DFT results

We ran r2SCAN on Pb2Bi4Sb2Te11 in R-3m, #166 and found that its magnetization M is 0.0 μ_B/atom.

When Ba2CrOsO6 in P6_3/mmc, #194 is calculated with r²SCAN+U, the magnetization M is 0.0 μ_B/atom.

When La2CuNSe2 in Ibam, #72 is calculated with PBE, the ρ_calc is 5.77 g cm⁻³, the decomposition energy (negative if stable) is 106 meV per atom and the cohesive energy of the solid is 5.15 eV atom⁻¹.

We ran r2SCAN on Y2InAs in R-3m, #166 (without spin polarization) and found that its ρ_calc is 5.58 g cm⁻³, its cohesive energy of the solid is 4.50 eV atom⁻¹ and its D(E_F) is 0.405 per eV per atom.